DFT results

the NH$_3$ adsorbate on the Ru(0001) slab with a pre-existing adlayer of 1.3 Cp rings/nm² (1.59 nm² cell) was studied in rev-vdW-DF2 (remark: this method missed its lab check on clean surfaces), where its adsorption energy (negative if bound) equals -1.02 eV.

A freestanding NW (wire axis ∥ [010], D = 0.8 nm) of NiSi (#62) (14 atoms per repeat, as Ni7Si7) was studied in r²SCAN (remark: partly reconstructed from the ideal cut; magnetic here, unlike the bulk, perhaps spuriously; functionals differ widely on its moments; its moments gain little, and may vanish with more k-points), where its largest atomic magnetic moment equals 0.15 μB, its lowest atomic magnetic moment (negative if opposed to the largest) equals 0.00 μB and its net sum of the atomic magnetic moments (per 14-atom cell) equals 0.41 μB.

the reaction Ta(CH3O)5* → Ta(CH3O)4* + CH3O* on Al-terminated Al3Ta(110) precovered with 17.2 Al per nm² (1.86 nm² cell) was studied in harmonic transition-state theory on rev-vdW-DF2 (remark: this method missed its lab check on clean surfaces' barriers; the barrier may be too high, as the path starts above the reactants' lowest state; may be too fast, as any rise to the separated fragments isn't counted), where its log10 of the forward rate constant in s⁻¹ (200 °C) equals 2.3, its log10 of the forward rate constant in s⁻¹ (300 °C) equals 3.8, its log10 of the forward rate constant in s⁻¹ (400 °C) equals 4.9 and its log10 of the reaction probability per collision from the gas (300 °C) equals 0.0.

An O atom (bonded to C, and to 2 Hf of the surface) of intact adsorbed acetic acid on aminated m-HfO$_2$(001) with 3.8 bridging NH$_2$/nm² and 3.8 bridging OH/nm² (coverage 0.95 per nm²) was studied in HSE06 ΔSCF on r2SCAN+rVV10 geometries (remark: its lab check passed, but had no case like this; the surface is metastable, as it has a lower form; at best metastable, as a reacted form is lower; a bond of the surface opens), where its core-level O 1s binding energy (from the vacuum level of the adsorbate-free surface, calibrated to one measured line) equals 535.93 eV and its core-level O 1s binding-energy shift (relative to the substrate's own line) equals 1.24 eV.